{"compound": "monoclinic HfO₂", "system": "Sn_Hf defect, M_tot = 1 μ_B at q = -1, M_tot = 0 μ_B at q = -2", "method": "HSE06 hybrid DFT", "remark": "one charge is never the lowest (negative U); the host also self-traps holes; such values missed their lab check", "0 K emission peak width (FWHM) for capture of a VBM hole by the -2 charge state [eV]": 0.58}